DFT results

In the lab, BN (cubic, F-43m) shows an electron affinity of -0.3 eV. We ran r²SCAN+rVV10 on a sheet of r-BN (number of layers: 4) (remark: doubtful) and found that its electron affinity is 1.45 eV.

We ran DFT-PBE on the (11-20) surface plane of B2NP (space group No. 160) (d_slab = 4.4 Å) and found that its ⟨d_NN⟩ is 1.616 Å, its vertical distance between the film's topmost and bottommost nuclei is 3.623 Å and its minimum distance between any two atoms is 1.451 Å.

When a neutral N vacancy (VN) (next to 3 Ti and 3 Zr) in hafnium zirconium titanium nitride HfZrTiN3 (space group No. 156) (24-atom supercell, referenced to the pure elements) is calculated with DFT-PBE, the defect formation enthalpy ΔH_f is 2.86 eV.

When Hg2Zn4Se5Te (space group No. 156) is calculated with DFT-PBEsol, the single-crystal elastic constant C33 is 107.8 GPa, the single-crystal elastic constant C44 is 16.79 GPa and the Poisson's ratio (Voigt–Reuss–Hill average) is 0.342.